First-principles data

Compound, Space group, System, Method, Result
trigonal MoSnSe3Te, P3m1, "bismuth incorporated on the tellurium sublattice, 1 in 4", rVV10, density of states within about 0.4 eV of the Fermi energy 0.401 states/eV per atom
YScZn6, P4/mmm, "Li substituting for Zn (next to 2 Sc, 2 Y and 10 Zn), 1 in 24", HSE06 hybrid DFT, density of states within about 0.4 eV of the Fermi energy 0.247 states/eV per atom
tetragonal Nb3Au2 intermetallic, I4/mmm, "cobalt incorporated on the gold sublattice, 25% Co", HSE06 hybrid DFT, density of states within about 0.4 eV of the Fermi energy 0.597 states/eV per atom
tetragonal Sc3CoAu2 intermetallic, P4/mmm, "zinc incorporated on the gold sublattice, 25% Zn", HSE06 hybrid DFT, density of states within about 0.4 eV of the Fermi energy 0.431 states/eV per atom; spin polarisation in the vicinity of the Fermi level 15.42 %; highest spin magnetic moment among all atomic sites 1.624 μ_B